DFT results

According to B3PW91, HfSi5N8 (I-4, tetragonal) (biaxial ε_∥ = +1%, (001) plane) has a calculated direct gap E_g,dir of 5.243 eV.
According to rev-vdW-DF2, La2GeBr2 (P-3m1) has a calculated direct gap E_g,dir of 0.394 eV.
At the HSE06 hybrid DFT level, MgCd3Se3Te (Pmm2) (on the lattice of MgPb3Se3Te) (remark: doubtful: a control may not isolate what it is meant to, or may not be quite as described) shows a calculated direct gap E_g,dir of 0.551 eV.
According to r2SCAN meta-GGA, BaLa2MgS5 (I4/mcm) has a calculated direct gap E_g,dir of 1.830 eV.
At the HSE06@PBE level, Na4HgP2 (R-3m, rhombohedral) (ε_[0001] = +0.75%, uniaxial) shows a calculated direct gap E_g,dir of 1.749 eV.
According to HSE06 hybrid DFT, FeC4O4 (Ibam, orthorhombic) (ε_[100] = +2%, uniaxial) has a calculated direct gap E_g,dir of 3.111 eV.
According to PBEsol+D3, Ga7AlTeSe7 (P3m1, trigonal) (pressurized to 2 GPa) has a calculated direct gap E_g,dir of 0.748 eV.
According to evGW0@PBEsol, CdSiP2 chalcopyrite (ε_[110] = -0.8%, uniaxial) has a calculated direct gap E_g,dir of 1.929 eV. In the lab, unstrained CdSiP2 (I-42d) shows a smallest direct gap of 2.65 eV (298 K).
At the TASK level, MgHg5S6 (R32, rhombohedral) shows a calculated direct gap E_g,dir of 0.987 eV.
At the r2SCAN+D3(BJ) level, C4H4O2 (P21, monoclinic) (biaxial ε_∥ = +2%, (001) plane) shows a calculated direct gap E_g,dir of 3.918 eV.
According to mBEEF, BaAg2GeS3Se (P21, monoclinic) (biaxial ε_∥ = -3%, (100) plane) has a calculated direct gap E_g,dir of 1.126 eV.
According to vdW-DF2, MgZnSSe (R3m, rhombohedral) has a calculated direct gap E_g,dir of 1.532 eV.
At the TASK level, Cd2Pb2SeTe3 (Fmm2) shows a calculated direct gap E_g,dir of 1.688 eV.
According to HSE06+D3, C6H14Se5 (C2, monoclinic) (pressurized to 3 GPa) has a calculated direct gap E_g,dir of 4.026 eV.
According to DFT-LDA, C12H6N2O2S (P21/c, monoclinic) (pressurized to 2 GPa) has a calculated direct gap E_g,dir of 2.159 eV.
At the M05 level, 9R-ZnS (R3m) shows a calculated direct gap E_g,dir of 4.241 eV. Experimentally, ZnS (β, F-43m) has a band gap of 3.54 eV (300 K).
According to r2SCAN+rVV10, RuBi4Br2 (I4/m, tetragonal) (remark: doubtful: the cell's symmetry or starting geometry may have kept it from a lower structure) has a calculated direct gap E_g,dir of 0.752 eV.
According to HSE06+D3, SrPbCl6 (R-3m, rhombohedral) has a calculated direct gap E_g,dir of 2.444 eV.
According to evGW@r2SCAN, Ge3PO4F3 (P1, triclinic) has a calculated direct gap E_g,dir of 7.647 eV.
According to DD-RSH-CAM, C2H8FN4O4P (Cc, monoclinic) (ε_[001] = -0.5%, uniaxial) has a calculated direct gap E_g,dir of 9.663 eV.
According to r2SCAN+D3(BJ), C4Cl4S3 (P-1, triclinic) has a calculated direct gap E_g,dir of 2.081 eV.
At the HSE06 hybrid DFT level, Li2MgCdSb2 (P-4m2, tetragonal) shows a calculated direct gap E_g,dir of 1.592 eV and a hole effective mass (harmonic mean over directions) of 0.208 m_e.
According to HSE06 hybrid DFT, MgGe3S2Se2 (R-3m, rhombohedral) has a calculated direct gap E_g,dir of 0.779 eV and a hole effective mass (harmonic mean over directions) of 0.172 m_e.
According to HSE06@PBE, Ba2SrHf3O9 (P4/mmm, tetragonal) (pressurized to 6 GPa) has a calculated direct gap E_g,dir of 5.672 eV.